According to rev-vdW-DF2, Ti(N(CH3)2)2Cl2 adsorbed on Si-terminated C49-TiSi2(021) (axes a < c < b) (remark: some starts fell apart, so it may be short-lived) has a smallest bond length between Ti of the adsorbate and Si of the surface of 2.65 Å, a shortest Ti_ads–Ti_surf distance of 2.95 Å, a smallest bond length between N of the adsorbate and Si of the surface of 1.89 Å, a smallest bond length between Cl of the adsorbate and Si of the surface of 2.45 Å, a smallest bond length between Cl of the adsorbate and Ti of the surface of 2.72 Å and a r(Ti–N) within the adsorbate of 2.10 Å.